First-principles data

When RbHf₂(PO₄)₃ [R3̄c] is calculated with DFT (r2SCAN), the highest longitudinal-optic (LO) polar mode frequency is 1223 cm⁻¹. When ordered Mg₀.₅Hg₀.₅O [C2/c] is calculated with DFT (r2SCAN), the highest longitudinal-optic (LO) polar mode frequency is 702 cm⁻¹. We ran r²SCAN+rVV10 and PBEsol+U on FeGa2S4 [P-3m1] and found that its highest longitudinal-optic (LO) polar mode frequency is 421 cm⁻¹. We ran PBEsol+U on La₂MgRhO₆ [P2₁/c] and found that its highest longitudinal-optic (LO) polar mode frequency is 656 cm⁻¹. We ran r²SCAN+U+rVV10 and HSE06 on RbCrCl₃ [C2/c] and found that its highest longitudinal-optic (LO) polar mode frequency is 341 cm⁻¹. When ZrTiMoO₆ [Pc] is calculated with r²SCAN+U and HSE06, the highest longitudinal-optic (LO) polar mode frequency is 787 cm⁻¹. When ordered BeGeAs₀.₅P₁.₅ [C2] is calculated with DFT (r2SCAN), the highest longitudinal-optic (LO) polar mode frequency is 607 cm⁻¹. We ran r²SCAN+U and HSE06 on NiSbF₅ [P1̄] and found that its highest longitudinal-optic (LO) polar mode frequency is 570 cm⁻¹. We ran r²SCAN and r²SCAN+rVV10 on Ba₂Ca₂BiSbSe [I4mm] and found that its highest longitudinal-optic (LO) polar mode frequency is 349 cm⁻¹. When Ag₃PSe₄ [Pmn2₁] is calculated with DFT (r2SCAN), the highest longitudinal-optic (LO) polar mode frequency is 421 cm⁻¹. We ran r²SCAN and r²SCAN+rVV10 on KLaTe₂ [R3̄m] and found that its highest longitudinal-optic (LO) polar mode frequency is 165 cm⁻¹. We ran DFT (r2SCAN) on Na₂Ga₂GeS₆ [Fdd2] and found that its highest longitudinal-optic (LO) polar mode frequency is 417 cm⁻¹. We ran r²SCAN and r²SCAN+rVV10 on Ba₂GeTe₄ [Ama2] and found that its highest longitudinal-optic (LO) polar mode frequency is 229 cm⁻¹. We ran r²SCAN+U and HSE06 on Co₂ScSnO₆ [R3] and found that its highest longitudinal-optic (LO) polar mode frequency is 702 cm⁻¹. When Sr3HfTi2O9 [P-3m1] is calculated with DFT (r2SCAN), the highest longitudinal-optic (LO) polar mode frequency is 823 cm⁻¹. When CuMo₂SbO₈ [C2/c] is calculated with DFT (r2SCAN), the highest longitudinal-optic (LO) polar mode frequency is 880 cm⁻¹. When K₂Ti(IO₃)₆ [R3̄] is calculated with DFT (r2SCAN), the highest longitudinal-optic (LO) polar mode frequency is 830 cm⁻¹. We ran DFT (r2SCAN) on Ba2Y2O5 [C2/m] and found that its highest longitudinal-optic (LO) polar mode frequency is 562 cm⁻¹. We ran r²SCAN and r²SCAN+rVV10 on Ag2ZnGeTe4 [I-4] and found that its highest longitudinal-optic (LO) polar mode frequency is 223 cm⁻¹. When MnSbF4 [I41/amd] is calculated with r²SCAN+U and HSE06, the highest longitudinal-optic (LO) polar mode frequency is 479 cm⁻¹. We ran DFT (r2SCAN) on CuAu-ordered GaAlN2 [P-4m2] and found that its highest longitudinal-optic (LO) polar mode frequency is 835 cm⁻¹. When Sr₅Al₂As₆ [Pbam] is calculated with r²SCAN and r²SCAN+rVV10, the highest longitudinal-optic (LO) polar mode frequency is 340 cm⁻¹. We ran DFT (r2SCAN) on alpha-CsSO2F [Pnma] and found that its highest longitudinal-optic (LO) polar mode frequency is 1231 cm⁻¹. When tungsten trioxide (WO₃) [P2₁/c] is calculated with DFT (r2SCAN), the highest longitudinal-optic (LO) polar mode frequency is 1039 cm⁻¹.